porous OSG (SiCOH) with CH3/Si = 2/3 (Si27C18O45H54 cell), reaction Si-O + H2S → Si-SH + H-O of one molecule with one Si-O bond, one bond chosen as representative, 1.63 Å long, coordination 3 O + 1 C at the attacked Si and 2 Si at the leaving O, angle at that O 143°
functional: r2SCAN+rVV10
remark: not checked against measurements; the glass is a bond-switching model
energy of the unreacted molecule adjacent to the bond vs. the isolated molecule and guest-free glass: -0.35 eV

hydrogenated amorphous silicon carbide (SiC:H) with 42% H (modelled as Si40C44H60), reaction Si-H + CH3OH → Si-OCH3 + H2 of one molecule with one Si-H bond, at one 1.48 Å bond picked as typical, with the attacked Si bonded to 1 H and 3 C, and the leaving H to 1 Si
functional: r2SCAN+rVV10
remark: not checked against measurements; the glass is a bond-switching model
energy of the unreacted molecule adjacent to the bond vs. the isolated molecule and guest-free glass: -0.05 eV

amorphous HfSiO4, reaction Hf-O + CH3OH → Hf-OCH3 + H-O of one molecule with one Hf-O bond, at one 2.11 Å bond picked as typical, with the attacked Hf bonded to 6 O, and the leaving O to 1 Si and 2 Hf at angles of 92° and 135° to the bond
functional: r2SCAN on r2SCAN+rVV10 geometries
remark: not checked against measurements; a learned potential made the glass; the search is unsure in glasses with a metal
energy of the unreacted molecule adjacent to the bond vs. the isolated molecule and guest-free glass: 0.76 eV

Si46N32C26H28 model of a-SiCN:H at 21 at% H, reaction Si-C + H2 → Si-H + H-C of one molecule with one Si-C bond, attack at Si bearing 2 N and 2 C, on one 1.9 Å bond picked for its low-lying product, the leaving C shared by 3 Si at 110° and 117° to the bond
functional: r2SCAN+rVV10
remark: not checked against measurements; the glass is a bond-switching model; this glass's gap and easiest reactions may be those of defects
energy of the unreacted molecule adjacent to the bond vs. the isolated molecule and guest-free glass: 0.78 eV

La2Si2O7 in non-crystalline form, reaction La-O + H2S → La-SH + H-O of one molecule with one La-O bond, at one 2.64 Å bond selected for low transition-state and product energies, attacked La coordinated by 9 O, leaving O by 3 La, La–O–La angles of 95° and 138° to the breaking bond
functional: rev-vdW-DF2 on r2SCAN+rVV10 geometries
remark: not checked against measurements; a learned potential made the glass; other bonds change too; the search is unsure in glasses with a metal
energy of the unreacted molecule adjacent to the bond vs. the isolated molecule and guest-free glass: -0.53 eV

amorphous SiBCN with 8 at.% H (Si28B24N54C8H10 model), reaction B-C + CH3OH → B-OCH3 + H-C of one molecule with one B-C bond, for a single 1.65 Å bond selected for its low transition-state energy, attacked B coordinated by 2 N and 1 C, leaving C by 3 B and 1 Si at 103°, 113° and 117° to that bond
functional: r2SCAN on r2SCAN+rVV10 geometries
remark: not checked against measurements; the glass is a bond-switching model; this glass's gap and easiest reactions may be those of defects
energy of the unreacted molecule adjacent to the bond vs. the isolated molecule and guest-free glass: -0.28 eV

Ga2O3 in non-crystalline form, reaction Ga-O + NH3 → Ga-NH2 + H-O of one molecule with one Ga-O bond, attack on Ga bonded to 6 O, cleaving one typical 2.01 Å bond to O that links 3 Ga, at 112° and 136° to that bond
functional: r2SCAN on r2SCAN+rVV10 geometries
remark: not checked against measurements; a learned potential made the glass; other bonds change too; the search is unsure in glasses with a metal; includes a lasting rearrangement of the glass
energy of the unreacted molecule adjacent to the bond vs. the isolated molecule and guest-free glass: 1.42 eV

amorphous Al2SiO5, reaction Si-O + H2 → Si-H + H-O of one molecule with one Si-O bond, at one 1.61 Å bond picked as typical, with the attacked Si bonded to 4 O, and the leaving O to 2 Si at an angle of 144° to the bond
functional: r2SCAN+rVV10
remark: not checked against measurements; a learned potential made the glass; the search is unsure in glasses with a metal
energy of the unreacted molecule adjacent to the bond vs. the isolated molecule and guest-free glass: -0.14 eV

amorphous SiO2 of low density, reaction Si-O + NH3 → Si-NH2 + H-O of one molecule with one Si-O bond, at one 1.63 Å bond picked for a low transition state and for a low product, with the attacked Si bonded to 4 O, and the leaving O to 2 Si at an angle of 160° to the bond
functional: r2SCAN on r2SCAN+rVV10 geometries
remark: not checked against measurements; the glass is a bond-switching model
energy of the unreacted molecule adjacent to the bond vs. the isolated molecule and guest-free glass: -0.65 eV

borosilicate glass (BSG) with 4 B atoms per 15 Si atoms (Si30B8O72 cell), reaction Si-O + NH3 → Si-NH2 + H-O of one molecule with one Si-O bond, a single typical 1.61 Å bond between the attacked Si (bound to 4 O) and the leaving O (bound to 2 Si, bond angle 144°)
functional: rev-vdW-DF2 on r2SCAN+rVV10 geometries
remark: not checked against measurements; the glass is a bond-switching model
energy of the unreacted molecule adjacent to the bond vs. the isolated molecule and guest-free glass: -0.38 eV

Si22C22O33H66 supercell representing low-k OSG (SiCOH) with one terminal methyl per Si, reaction Si-CH3 + HBr → Si-Br + CH4 of one molecule with one Si-CH3 bond, typical bond of 1.84 Å, Si under attack with bonds to O at 1.62, 1.63, 1.63 Å and to C at 1.84 Å, leaving C bonded to 3 H and 1 Si, making 111°, 111° and 111° with the bond
functional: r2SCAN+rVV10
remark: not checked against measurements; the glass is a bond-switching model
energy of the unreacted molecule adjacent to the bond vs. the isolated molecule and guest-free glass: -0.12 eV

BPSG dielectric containing three boron and two phosphorus atoms per 14 silicon atoms (represented by Si28B6P4O75), reaction P=O + H2 → P(H)-OH of one molecule with one P=O bond, for a single 1.45 Å double bond picked because its product lies low, with 4 O on the attacked P and 1 P on the O of the double bond
functional: r2SCAN+rVV10
remark: not checked against measurements; the glass is a bond-switching model
energy of the unreacted molecule adjacent to the bond vs. the isolated molecule and guest-free glass: 0.33 eV

WO3 in non-crystalline form, reaction W-O + HF → W-F + H-O of one molecule with one W-O bond, a single typical 1.94 Å bond between the attacked W (bound to 6 O) and the leaving O (bound to 2 W, bond angle 121°)
functional: r2SCAN+rVV10
remark: not checked against measurements; a learned potential made the glass; its cells are open ones, with large voids; the search is unsure in glasses with a metal
energy of the unreacted molecule adjacent to the bond vs. the isolated molecule and guest-free glass: -0.35 eV

amorphous SiOₓ with x = 1.5 (modelled as Si44O66), reaction Si-O + NH3 → Si-NH2 + H-O of one molecule with one Si-O bond, at one 1.63 Å bond picked as typical, with the attacked Si bonded to 4 O, and the leaving O to 2 Si at an angle of 156° to the bond
functional: rev-vdW-DF2 on r2SCAN+rVV10 geometries
remark: not checked against measurements; the glass is a bond-switching model
energy of the unreacted molecule adjacent to the bond vs. the isolated molecule and guest-free glass: -0.28 eV

amorphous SiOCN with 11 at.% H (Si40O40N18C10H14 model), reaction Si-O + CH3OH → Si-OCH3 + H-O of one molecule with one Si-O bond, one bond chosen as representative, 1.64 Å long, coordination 2 O + 2 C at the attacked Si and 2 Si at the leaving O, angle at that O 120°
functional: rev-vdW-DF2 on r2SCAN+rVV10 geometries
remark: not checked against measurements; the glass is a bond-switching model
energy of the unreacted molecule adjacent to the bond vs. the isolated molecule and guest-free glass: -0.71 eV

GeSe in non-crystalline form, reaction Ge-Se + HF → Ge-F + H-Se of one molecule with one Ge-Se bond, for one 2.55 Å Ge–Se bond chosen for its low-energy transition state, attacked Ge coordinated by 2 Se, leaving Se by 2 Ge, Ge–Se–Ge angle 107°
functional: r2SCAN+rVV10
remark: not checked against measurements; a learned potential made the glass
energy of the unreacted molecule adjacent to the bond vs. the isolated molecule and guest-free glass: -0.37 eV

organosilicate glass (SiCOH) with one methyl group to three Si (modelled as Si30C10O55H30), reaction Si-O + H2S → Si-SH + H-O of one molecule with one Si-O bond, at one 1.62 Å bond picked as typical, with the attacked Si bonded to 4 O, and the leaving O to 2 Si at an angle of 137° to the bond
functional: r2SCAN+rVV10
remark: not checked against measurements; the glass is a bond-switching model
energy of the unreacted molecule adjacent to the bond vs. the isolated molecule and guest-free glass: -0.09 eV

HfAl2O5 in non-crystalline form, reaction Al-O + H2 → Al-H + H-O of one molecule with one Al-O bond, for one 1.66 Å Al–O bond chosen for its low-energy transition state, attacked Al coordinated by 4 O, leaving O by 2 Al, Al–O–Al angle 139°
functional: r2SCAN on r2SCAN+rVV10 geometries
remark: not checked against measurements; a learned potential made the glass; other bonds change too; the search is unsure in glasses with a metal
energy of the unreacted molecule adjacent to the bond vs. the isolated molecule and guest-free glass: 0.65 eV

hydrogenated amorphous carbon (a-C:H) with 36% H (modelled as C96H54), reaction C=C + NH3 → C(NH2)-CH of one molecule with one C=C bond, at one 1.36 Å bond picked for a low transition state, with the attacked C bonded to 3 C, and the double bond's other C to 3 C at angles of 117° and 124° to the bond
functional: PBE0-D3(BJ) on r2SCAN+rVV10 geometries
remark: not checked against measurements; the glass is a bond-switching model
energy of the unreacted molecule adjacent to the bond vs. the isolated molecule and guest-free glass: 0.57 eV

organosilicate glass (SiCOH) with CH2 as a quarter of its bridges (modelled as Si32C16O48H32), reaction Si-O + H2S → Si-SH + H-O of one molecule with one Si-O bond, at one 1.64 Å bond picked for a low transition state, with the attacked Si bonded to 3 O and 1 C, and the leaving O to 2 Si at an angle of 135° to the bond
functional: r2SCAN on r2SCAN+rVV10 geometries
remark: not checked against measurements; the glass is a bond-switching model
energy of the unreacted molecule adjacent to the bond vs. the isolated molecule and guest-free glass: 0.14 eV

GeSe2 in non-crystalline form, reaction Se-Se + HCl → Se-Cl + H-Se of one molecule with one Se-Se bond, at one 2.34 Å bond picked for a low transition state and for a low product, with the attacked Se bonded to 1 Se and 1 Ge, and the leaving Se to 1 Se and 1 Ge at an angle of 101° to the bond
functional: rev-vdW-DF2 on r2SCAN+rVV10 geometries
remark: not checked against measurements; a learned potential made the glass; counted from a lower form of the glass
energy of the unreacted molecule adjacent to the bond vs. the isolated molecule and guest-free glass: -0.44 eV

amorphous In2O3, reaction In-O + H2 → In-H + H-O of one molecule with one In-O bond, at one 2.13 Å bond picked for a low transition state, with the attacked In bonded to 5 O, and the leaving O to 4 In at angles of 102°, 112° and 141° to the bond
functional: r2SCAN+rVV10
remark: not checked against measurements; a learned potential made the glass; other bonds change too; the search is unsure in glasses with a metal; includes a lasting rearrangement of the glass
energy of the unreacted molecule adjacent to the bond vs. the isolated molecule and guest-free glass: 0.83 eV

amorphous SiO2 containing one OH for every six silicon atoms (simulated as Si36O75H6), reaction Si-O + HBr → Si-Br + H-O of one molecule with one Si-O bond, a single typical 1.61 Å bond between the attacked Si (bound to 4 O) and the leaving O (bound to 2 Si, bond angle 156°)
functional: r2SCAN+rVV10
remark: not checked against measurements; the glass is a bond-switching model
energy of the unreacted molecule adjacent to the bond vs. the isolated molecule and guest-free glass: -0.09 eV

SnO2 in non-crystalline form, reaction Sn-O + NH3 → Sn-NH2 + H-O of one molecule with one Sn-O bond, one scissile bond of 2.05 Å selected for a low-lying transition state, with 5 O around the target Sn and 3 Sn around the leaving O, whose other bonds are at 106° and 126° to it
functional: rev-vdW-DF2 on r2SCAN+rVV10 geometries
remark: not checked against measurements; a learned potential made the glass; other bonds change too; the search is unsure in glasses with a metal
energy of the unreacted molecule adjacent to the bond vs. the isolated molecule and guest-free glass: 0.08 eV